{"formula": "Pd2SnBi2", "sg": "P21/m", "xc": "r²SCAN+rVV10", "magnetic moment per atom [μB/atom]": 0.0}
{"formula": "BiCoGaO6", "sg": "P4_2nm, #102", "xc": "r²SCAN+U+rVV10", "magnetic moment per atom [μB/atom]": 0.0}
{"formula": "Zn3PtO5", "sg": "Pca21", "xc": "r2SCAN", "magnetic moment per atom [μB/atom]": 0.0}
{"formula": "Sc2TiO5", "sg": "Pmmn, #59", "xc": "r²SCAN+rVV10", "magnetic moment per atom [μB/atom]": 0.0}
{"formula": "Fe5Si3", "sg": "I41/amd", "xc": "r2SCAN", "magnetic moment per atom [μB/atom]": 0.5, "lab value": "Fe5Si3 (D8_8 (Mn5Si3 type), P63/mcm): saturation moment per atom 0.606 μB (0 K)"}
{"formula": "Mo2TeS7", "sg": "P1", "xc": "r²SCAN+rVV10", "magnetic moment per atom [μB/atom]": 0.0}
{"formula": "Ge3MoN3", "sg": "P-1, #2", "xc": "r2SCAN", "magnetic moment per atom [μB/atom]": 0.0}
{"formula": "ZnInGeN3", "sg": "Pna21", "xc": "r2SCAN", "magnetic moment per atom [μB/atom]": 0.0}
{"formula": "TlCd2AuS4", "sg": "I4/m", "xc": "r²SCANh", "magnetic moment per atom [μB/atom]": 0.0}
{"formula": "Y5Co22Al3", "sg": "Cmmm, #65", "xc": "r2SCAN", "magnetic moment per atom [μB/atom]": 0.0}
{"formula": "FeSi2O6", "sg": "C2, #5", "xc": "r²SCAN+U", "magnetic moment per atom [μB/atom]": 0.4}
{"formula": "NbCuAu3As3", "sg": "C2/m, #12", "xc": "r²SCAN+rVV10", "magnetic moment per atom [μB/atom]": 0.0}
{"formula": "MgCu3ZnSi", "sg": "R3m, #160", "xc": "r2SCAN", "magnetic moment per atom [μB/atom]": 0.0}
{"formula": "KFeTe2", "sg": "I-42d, #122", "xc": "r²SCAN+rVV10", "magnetic moment per atom [μB/atom]": 0.0}
{"formula": "Pt3Sb", "sg": "Pm-3m, #221", "xc": "r2SCAN", "magnetic moment per atom [μB/atom]": 0.0}
{"formula": "AlTaWO7", "sg": "P6_3mc, #186", "xc": "r²SCAN+rVV10", "magnetic moment per atom [μB/atom]": 0.0}
{"formula": "Hf2N2Se", "sg": "Immm, #71", "xc": "HSE06", "magnetic moment per atom [μB/atom]": 0.0}
{"formula": "Y7B3", "sg": "P21/m", "xc": "r2SCAN", "remark": "the magnetic order is undecided", "magnetic moment per atom [μB/atom]": 0.2}
{"formula": "Ta3Te", "sg": "Cmcm, #63", "xc": "r2SCAN", "magnetic moment per atom [μB/atom]": 0.0}
{"formula": "Li3SrCuS3", "sg": "R3m, #160", "xc": "r2SCAN", "magnetic moment per atom [μB/atom]": 0.0}
{"formula": "BaMn3Se4", "sg": "P-43m, #215", "xc": "r2SCAN", "magnetic moment per atom [μB/atom]": 0.0}
{"formula": "Ta3O", "sg": "R-3c, #167", "xc": "r2SCAN", "magnetic moment per atom [μB/atom]": 0.0}
{"formula": "Ca2Hf5O12", "sg": "P-1, #2", "xc": "r2SCAN", "magnetic moment per atom [μB/atom]": 0.0}
{"formula": "SrAu5Al2As", "sg": "P4/mmm, #123", "xc": "r2SCAN", "magnetic moment per atom [μB/atom]": 0.0}